Crystal & Case & Method & Remark & Transition-state energy of a proton's move on adsorption (relative to the separated reactants) [eV] \\
\hline
amorphous Ta$_{2}$O$_{5}$ surface bearing 4.7 OH groups per nm² & reaction O-H* + MoOCl4 → O-MoOCl3* + HCl, 1.27 nm² cell & HSE06-D3(BJ)//r²SCAN+rVV10 & r2SCAN+rVV10 missed its lab check on barriers; a lower path may exist; a proton moves first, over the path's highest saddle; one patch of a glass that a learned potential made; the slab has a lower form & -1.40 \\